Formula, Symmetry, Case, measured, Functional, Remark, Result
ZnSnGePAs, #1, "+2% (001) biaxial strain, out-of-plane dimension fixed", -, hybrid DFT (HSE06), -, calculated band gap 0.4 eV
CdHg4Se2Te3, #119, -, -, SG4, -, formation energy from the elements -0.2 eV/atom
MgHg5SeTe5, #156, uniaxial strain ε = -2.25% along [1-100], -, MS1, "doubtful: the k-mesh, or the interpolation on it, may be too coarse", R at 589 nm 36.59 %; real part of the complex refractive index at 589 nm 3.256; absorption index k at 589 nm 1.558
HfSTe, F-43m, -, -, SevenNet-0 (machine-learned potential), -, atomic volume 29 A^3/atom
1T-TiSe2, -, uniaxial strain ε = +0.75% along [1-100], -, r2SCAN+D3(BJ), -, DOS within ~0.2 eV of EF 0.218 states/eV per atom; average band velocity magnitude at EF 3.132 10⁵ m/s; E_strained − E_unstrained 0.379 meV atom⁻¹; axial stress under uniaxial loading (tensile positive) 0.851 GPa
TaW7, #12, -, -, DFT (r2SCAN), -, shortest W–X distance (X in the first shell) 2.745 Å; first-shell W bond distance (max.) 2.772 Å
Sn2TiO4, #135, under biaxial strain of +4.5% in the (001) plane, -, DFT (PBEsol), -, atomic volume 16 A^3/atom
SiC, #156, -, SiC (phase not stated): formation enthalpy -65.3 kJ/mol (298 K), MACE-MPA-0 (machine-learned potential), -, formation energy from the elements -0.3 eV/atom